Computed values

bare Ge(001)-2×1 surface, reaction Sb(CH3)3(g) → Sb(CH3)2* + CH3* (dissociative adsorption; the two halves go to facing atoms of two dimer rows) at whichever two nearby dimer atoms give the lowest path (bare Ge and bare Ge), surface supercell of 2.56 nm² by r2SCAN+rVV10 => d(Sb–Ge) at the TS (bond formed) 3.03 Å, d(C–Ge) at the TS (bond formed) 2.45 Å, transition-state interatomic distance of the Sb–C bond broken in the reaction 2.42 Å, lower bound on the size of the imaginary frequency along the reaction coordinate at the TS 176 cm⁻¹